Computed values

Crystal & System & Method & Remark & Adsorption energy for molecular (undissociated) adsorption, negative if favourable [eV] \\
\hline
amorphous SiO$_2$ film surface with an areal OH density of 4.1/nm² & MoF6 adsorbed on a full inhibitor layer of (dimethylamino)trimethylsilane (bound by SiMe3(NMe2) + H* → SiC3H9* + C2H7N; 2.8 per nm²), 1.45 nm² cell & HSE06-D3(BJ)//r2SCAN+rVV10 & not checked against measurements; one patch of a glass that a learned potential made; the slab has a lower form & -0.37 \\